DFT results

Calculations on Ge2N2O (Cmc21) with DFT-r2SCAN yield a modulus of rigidity (Hill average) of 65.77 GPa, a Young's modulus (Voigt–Reuss–Hill average) of 157.0 GPa, a VRH Poisson's ratio of 0.193, a longitudinal sound speed in the polycrystalline material of 6.163 km/s, a S-wave velocity of the polycrystalline material of 3.800 km/s and a θD from elastic constants of 520.3 K.